Calculated properties

compound	space group	method	result
ZrTiAgAu intermetallic	P4mm, No. 99	r²SCAN	V_zz at the Au nucleus -17.1 ×10²¹ V/m²; EFG asymmetry parameter η at the Au site 0.00
Hg3Tl intermetallic	Pm-3m, No. 221	r²SCAN	V_zz at the Hg nucleus -0.04 ×10²¹ V/m²